Al1 As3 Ga4 P2 (space group Cm, No. 8)
functional: PET-OMAD-S+D3(BJ) (machine-learned potential)
V/N: 21.0 A^3/atom

Ag1 Au1 Mn1 (space group I4mm, No. 107), (110)-oriented surface, d<sub>slab</sub> = 11.7 Å
functional: GGA-PBEsol
average DOS within approximately ±0.2 eV of the Fermi level: 0.448 states/eV per atom
largest single-site spin moment (m<sub>max</sub>): 4.098 μ_B

BaI2O6 (space group C2/c), La substituting for Ba, 1 in 4
functional: r²SCAN
a-axis length: 12.27 angstrom
lattice parameter b: 8.169 angstrom
length of lattice vector c: 8.171 angstrom
mean dopant–neighbour distance over the 10 closest atoms: 2.717 angstrom
relative change in mean atomic volume: -2.622 %

Cl4 Cu2 K1 Tl1 (space group I222, No. 23), (010)-oriented surface, d<sub>slab</sub> = 11.0 Å
functional: GGA-PBEsol
E<sub>vac</sub> − E<sub>VBM</sub>: 5.80 eV

Rh1 W1 (space group P4/mmm, No. 123), (110)-oriented surface, d<sub>slab</sub> = 7.7 Å
functional: GGA-PBEsol
average DOS within approximately ±0.2 eV of the Fermi level: 1.045 states/eV per atom

P3 Se1 Y4 (space group I4/mmm, No. 139), neutral native P interstitial (P<sub>i</sub>), 32 atoms per supercell, pure elements as reference
functional: BLYP
remark: doubtful: it includes the strain energy of another functional's geometry
E<sub>f</sub>: 3.85 eV

Al1 Au1 (space group P6<sub>3</sub>/mcm, No. 193), (0001)-oriented surface, d<sub>slab</sub> = 7.1 Å
functional: r2SCAN+SOC
remark: doubtful
average DOS within approximately ±0.2 eV of the Fermi level: 0.394 states/eV per atom

Br5 Fr4 Rb1 (space group Immm, No. 71), (010)-oriented surface, d<sub>slab</sub> = 10.9 Å
functional: sX-LDA
E<sub>vac</sub> − E<sub>CBM</sub>: 1.88 eV

Co3PdNi (space group Cmcm)
functional: SevenNet-0 (machine-learned potential)
heat of formation: 0.05 eV atom⁻¹

TmPd2Sn (space group Fm-3m), (110) surface, 4.7 Å film
functional: r²SCAN
remark: doubtful: the cell isn't fully relaxed
surface energy: 0.72 J/m2

Ga1 Mg1 Ni2 (space group P4/mmm, No. 123), (110)-oriented surface, d<sub>slab</sub> = 8.3 Å
functional: LDA
electron work function: 4.44 eV

Te1 Tl1 (space group C2/c, No. 15), Zn-on-Tl substitution (Zn<sub>Tl</sub>), substituted fraction x = 1/16
functional: HSE
remark: doubtful: it includes the strain energy of another functional's geometry
ΔE<sub>sub</sub>: -0.16 eV